Computed values

* wurtzite aluminum nitride, substitutional platinum impurity at the aluminum site, charge -2, spin 1/2, about C1 symmetry, nucleus: Al with 4 N at 1.88 to 1.89 Å, 5.08 Å from the atom with the most spin: r2SCAN on HSE06 geometries (remark: the isotropic part lacks core polarization) isotropic ²⁷Al hyperfine coupling a 9.40 MHz, axial ²⁷Al hyperfine coupling b (A∥ = a + 2b) 0.89 MHz
* corundum (alumina), nitrogen–magnesium complex (N_O–Mg_Al), charge +3, spin 1/2, about C1 symmetry, nucleus: Al with 6 O at 1.84 to 1.97 Å, 2.73 Å from the atom with the most spin: DFT-HSE06 (remark: the isotropic part lacks core polarization) isotropic ²⁷Al hyperfine coupling a 17.8 MHz, axial ²⁷Al hyperfine coupling b (A∥ = a + 2b) 2.38 MHz